Simulation summary

Q: What does GGA-PBE give for Fe<sub>2</sub>RuPd<sub>2</sub>Ni<sub>3</sub> (Pmm2)?
A: The maximum first-shell Ni–neighbour separation r<sub>max</sub> is 2.664 Å.

Q: What does PET-OMat-S (machine-learned potential) give for Hf<sub>2</sub>ZrSiO<sub>8</sub> (I-4m2) (+1.5% biaxial strain parallel to (001), zero out-of-plane strain)?
A: The ΔE vs. the undeformed cell is 7.012 meV/atom and the average in-plane normal stress (+ tensile, − compressive) is 5.921 GPa.